Calculated properties

Formula, System, Functional, Remark, Result
amorphous phase of In-Ga-Zn-O with 3:1:2 cation stoichiometry, "O atom (neighbours Ga at 1.87 Å (which has 4 O), In at 2.17 Å (5 O), In at 2.17 Å (5 O); 2.91 Å from the defect) at an O vacancy (charge +2; the missing O was bonded to 1 In, 1 Ga and 2 Zn; nearest metals Zn at 2.3 Å, In at 2.7 Å, Zn at 2.7 Å, Ga at 2.9 Å and Ga at 3.3 Å), 1 eV broadening applied, energy calibrant: measured ZnO peak", LAK with a full core hole on r2SCAN geometries, such values missed their lab check; a learned potential made the glass, onset of the O K-edge absorption (where the cross-section reaches 0.25 Mb) 531.61 eV; centroid of the O K-edge absorption (over 528 to 548 eV) 538.22 eV; peak energy of the O K-edge absorption (1st of 2 peaks) 534.0 eV; peak energy of the O K-edge absorption (2nd of 2 peaks) 537.8 eV
amorphous InGaZnO4 (cooled at 270 K/ps), "O atom (neighbours Ga at 1.79 Å (which has 4 O), Ga at 1.88 Å (5 O), Zn at 2.01 Å (5 O)), defect-free, quenched sample 4, rearranged to a lower form, 1 eV broadening, energy scale calibrated to ZnO's measured peak", r2SCAN with a full core hole, such values missed their lab check; a learned potential made the glass, onset of the O K-edge absorption (where the cross-section reaches 0.25 Mb) 532.30 eV; centroid of the O K-edge absorption (over 528 to 548 eV) 538.63 eV; peak energy of the O K-edge absorption (1st of 2 peaks) 535.6 eV; peak energy of the O K-edge absorption (2nd of 2 peaks) 539.6 eV
amorphous phase of In-Ga-Zn-O with 2:1:1 cation stoichiometry, "O atom (neighbours Zn at 2.00 Å (which has 5 O), Zn at 2.03 Å (4 O), In at 2.11 Å (5 O), In at 2.19 Å (5 O)), undefected host, quenched structure no. 4, broadening width 1 eV, energies corrected to reproduce the experimental peak in ZnO", r2SCAN with half a core hole, such values missed their lab check; a learned potential made the glass, onset of the O K-edge absorption (where the cross-section reaches 0.25 Mb) 531.18 eV; centroid of the O K-edge absorption (over 528 to 548 eV) 538.80 eV; peak energy of the O K-edge absorption (1st of 5 peaks) 533.3 eV; peak energy of the O K-edge absorption (2nd of 5 peaks) 534.9 eV; peak energy of the O K-edge absorption (3rd of 5 peaks) 539.6 eV; peak energy of the O K-edge absorption (4th of 5 peaks) 541.1 eV
amorphous phase of In-Ga-Zn-O with 1:2:1 cation stoichiometry, "O atom (neighbours Ga at 1.89 Å (which has 4 O), Zn at 1.97 Å (4 O), Zn at 2.06 Å (4 O), In at 2.15 Å (5 O)), undefected host, quenched structure no. 2, broadening width 1 eV, energies corrected to reproduce the experimental peak in ZnO", LAK with a full core hole on r2SCAN geometries, such values missed their lab check; a learned potential made the glass, onset of the O K-edge absorption (where the cross-section reaches 0.25 Mb) 532.39 eV; centroid of the O K-edge absorption (over 528 to 548 eV) 538.44 eV; peak energy of the O K-edge absorption (1st of 2 peaks) 534.4 eV; peak energy of the O K-edge absorption (2nd of 2 peaks) 537.7 eV
amorphous phase of In-Ga-Zn-O with 5:1:3 cation stoichiometry, "O atom (of a hydroxyl; neighbours Zn at 2.03 Å (which has 4 O), In at 2.36 Å (6 O), In at 2.39 Å (6 O); H at 0.969 Å; 0.97 Å from the defect) at interstitial H (charge +1; as a hydroxyl; nearest metals Zn at 2.4 Å, In at 2.7 Å, Ga at 2.8 Å, In at 2.8 Å and Zn at 3.0 Å), 1 eV broadening applied, energy calibrant: measured ZnO peak", r2SCAN with a full core hole, such values missed their lab check; a learned potential made the glass, onset of the O K-edge absorption (where the cross-section reaches 0.25 Mb) 533.30 eV; centroid of the O K-edge absorption (over 528 to 548 eV) 538.85 eV; peak energy of the O K-edge absorption (1st of 2 peaks) 535.4 eV; peak energy of the O K-edge absorption (2nd of 2 peaks) 539.8 eV
amorphous indium zinc oxide with an atomic In:Zn ratio of 1:1, "O atom (neighbours Zn at 1.93 Å (which has 4 O), In at 2.04 Å (5 O), In at 2.13 Å (6 O)), undefected host, quenched structure no. 1, broadening width 1 eV, energies corrected to reproduce the experimental peak in ZnO", r2SCAN with a full core hole, such values missed their lab check; a learned potential made the glass, onset of the O K-edge absorption (where the cross-section reaches 0.25 Mb) 531.28 eV; centroid of the O K-edge absorption (over 528 to 548 eV) 538.39 eV; peak energy of the O K-edge absorption (1st of 4 peaks) 533.0 eV; peak energy of the O K-edge absorption (2nd of 4 peaks) 534.9 eV; peak energy of the O K-edge absorption (3rd of 4 peaks) 537.0 eV; peak energy of the O K-edge absorption (4th of 4 peaks) 538.8 eV
amorphous In-Ga-Zn oxide (In:Ga:Zn = 3:1:1), "O atom (neighbours In at 2.24 Å (which has 6 O), In at 2.28 Å (5 O), In at 2.32 Å (6 O), Zn at 2.32 Å (5 O), In at 2.38 Å (6 O)), defect-free, quenched sample 3, 1 eV broadening, energy scale calibrated to ZnO's measured peak", LAK with a full core hole on r2SCAN geometries, such values missed their lab check; a learned potential made the glass, onset of the O K-edge absorption (where the cross-section reaches 0.25 Mb) 531.20 eV; centroid of the O K-edge absorption (over 528 to 548 eV) 537.90 eV; peak energy of the O K-edge absorption (1st of 2 peaks) 533.1 eV; peak energy of the O K-edge absorption (2nd of 2 peaks) 538.7 eV
amorphous In-Ga-Zn oxide (In:Ga:Zn = 2:1:2), "O atom (neighbours Ga at 1.84 Å (which has 4 O), Ga at 1.88 Å (5 O), In at 2.38 Å (5 O)), defect-free, quenched sample 4, 1 eV broadening, energy scale calibrated to ZnO's measured peak", r2SCAN with a full core hole, such values missed their lab check; a learned potential made the glass, onset of the O K-edge absorption (where the cross-section reaches 0.25 Mb) 532.35 eV; centroid of the O K-edge absorption (over 528 to 548 eV) 538.32 eV; peak energy of the O K-edge absorption (1st of 3 peaks) 533.8 eV; peak energy of the O K-edge absorption (2nd of 3 peaks) 537.8 eV; peak energy of the O K-edge absorption (3rd of 3 peaks) 545.2 eV
amorphous In-Ga-Zn oxide (In:Ga:Zn = 1:3:6), "O atom (neighbours Zn at 1.98 Å (which has 4 O), Zn at 2.01 Å (3 O), Zn at 2.03 Å (4 O), In at 2.09 Å (4 O)), defect-free, quenched sample 1, 1 eV broadening, energy scale calibrated to ZnO's measured peak", LAK with a full core hole on r2SCAN geometries, such values missed their lab check; a learned potential made the glass, onset of the O K-edge absorption (where the cross-section reaches 0.25 Mb) 532.17 eV; centroid of the O K-edge absorption (over 528 to 548 eV) 538.06 eV; peak energy of the O K-edge absorption (1st of 4 peaks) 533.6 eV; peak energy of the O K-edge absorption (2nd of 4 peaks) 536.6 eV; peak energy of the O K-edge absorption (3rd of 4 peaks) 542.4 eV; peak energy of the O K-edge absorption (4th of 4 peaks) 544.8 eV
amorphous indium gallium oxide with an atomic In:Ga ratio of 3:1, "O atom (neighbours Ga at 1.85 Å (which has 5 O), Ga at 1.92 Å (5 O), In at 2.19 Å (6 O)), undefected host, quenched structure no. 4, broadening width 1 eV, energies corrected to reproduce the experimental peak in ZnO", r2SCAN with half a core hole, such values missed their lab check; a learned potential made the glass, onset of the O K-edge absorption (where the cross-section reaches 0.25 Mb) 532.37 eV; centroid of the O K-edge absorption (over 528 to 548 eV) 539.19 eV; peak energy of the O K-edge absorption (1st of 3 peaks) 535.1 eV; peak energy of the O K-edge absorption (2nd of 3 peaks) 538.5 eV; peak energy of the O K-edge absorption (3rd of 3 peaks) 545.8 eV
amorphous indium gallium oxide with an atomic In:Ga ratio of 1:1, "O atom (neighbours Ga at 2.02 Å (which has 5 O), In at 2.17 Å (5 O), In at 2.19 Å (6 O), Ga at 2.27 Å (4 O); 2.37 Å from the defect) at an O vacancy (charge 0; the missing O was bonded to 3 In and 1 Ga; nearest metals Ga at 1.8 Å, In at 1.8 Å, In at 2.2 Å, In at 2.5 Å and Ga at 3.3 Å), 1 eV broadening applied, energy calibrant: measured ZnO peak", LAK with a full core hole on r2SCAN geometries, such values missed their lab check; a learned potential made the glass, onset of the O K-edge absorption (where the cross-section reaches 0.25 Mb) 531.03 eV; centroid of the O K-edge absorption (over 528 to 548 eV) 538.14 eV; peak energy of the O K-edge absorption (1st of 3 peaks) 531.8 eV; peak energy of the O K-edge absorption (2nd of 3 peaks) 534.5 eV; peak energy of the O K-edge absorption (3rd of 3 peaks) 538.5 eV
amorphous In-Zn oxide (In:Zn = 1:3), "O atom (neighbours Zn at 1.88 Å (which has 3 O), Zn at 2.06 Å (4 O), Zn at 2.06 Å (4 O), In at 2.19 Å (6 O)), defect-free, quenched sample 4, 1 eV broadening, energy scale calibrated to ZnO's measured peak", LAK with a full core hole on r2SCAN geometries, such values missed their lab check; a learned potential made the glass, onset of the O K-edge absorption (where the cross-section reaches 0.25 Mb) 531.89 eV; centroid of the O K-edge absorption (over 528 to 548 eV) 538.38 eV; peak energy of the O K-edge absorption (1st of 3 peaks) 533.5 eV; peak energy of the O K-edge absorption (2nd of 3 peaks) 536.4 eV; peak energy of the O K-edge absorption (3rd of 3 peaks) 546.0 eV
amorphous phase of In-Ga-Zn-O with 5:1:6 cation stoichiometry, "O atom (neighbours Zn at 1.97 Å (which has 4 O), Zn at 1.97 Å (4 O), In at 2.09 Å (5 O), In at 2.15 Å (5 O)), undefected host, quenched structure no. 2, broadening width 1 eV, energies corrected to reproduce the experimental peak in ZnO", r2SCAN with a full core hole, such values missed their lab check; a learned potential made the glass, onset of the O K-edge absorption (where the cross-section reaches 0.25 Mb) 532.25 eV; centroid of the O K-edge absorption (over 528 to 548 eV) 538.40 eV; peak energy of the O K-edge absorption (1st of 4 peaks) 533.5 eV; peak energy of the O K-edge absorption (2nd of 4 peaks) 535.0 eV; peak energy of the O K-edge absorption (3rd of 4 peaks) 537.5 eV; peak energy of the O K-edge absorption (4th of 4 peaks) 546.7 eV
amorphous phase of In-Ga-Zn-O with 4:1:1 cation stoichiometry, "O atom (neighbours Ga at 1.85 Å (which has 5 O), In at 2.03 Å (4 O), In at 2.14 Å (6 O)), undefected host, quenched structure no. 2, broadening width 1 eV, energies corrected to reproduce the experimental peak in ZnO", r2SCAN with a full core hole, such values missed their lab check; a learned potential made the glass, onset of the O K-edge absorption (where the cross-section reaches 0.25 Mb) 531.87 eV; centroid of the O K-edge absorption (over 528 to 548 eV) 538.45 eV; peak energy of the O K-edge absorption (1st of 3 peaks) 534.3 eV; peak energy of the O K-edge absorption (2nd of 3 peaks) 536.5 eV; peak energy of the O K-edge absorption (3rd of 3 peaks) 540.1 eV
amorphous phase of In-Ga-Zn-O with 1:3:2 cation stoichiometry, "O atom (neighbours Zn at 1.97 Å (which has 4 O), Zn at 2.00 Å (4 O), Zn at 2.07 Å (4 O), In at 2.09 Å (5 O)), undefected host, quenched structure no. 4, broadening width 1 eV, energies corrected to reproduce the experimental peak in ZnO", r2SCAN with half a core hole, such values missed their lab check; a learned potential made the glass, onset of the O K-edge absorption (where the cross-section reaches 0.25 Mb) 531.57 eV; centroid of the O K-edge absorption (over 528 to 548 eV) 538.79 eV; peak energy of the O K-edge absorption (1st of 3 peaks) 534.7 eV; peak energy of the O K-edge absorption (2nd of 3 peaks) 538.6 eV; peak energy of the O K-edge absorption (3rd of 3 peaks) 545.6 eV
amorphous phase of In-Ga-Zn-O with 1:1:2 cation stoichiometry, "mean spectrum of 32 random O atoms, non-defective, convolved with a 1 eV broadening function, energies calibrated using the peak observed for ZnO", r2SCAN with half a core hole, such values missed their lab check; a learned potential made the glass, onset of the O K-edge absorption (where the cross-section reaches 0.25 Mb) 531.93 eV; centroid of the O K-edge absorption (over 528 to 548 eV) 538.86 eV; peak energy of the O K-edge absorption (the only peak) 537.4 eV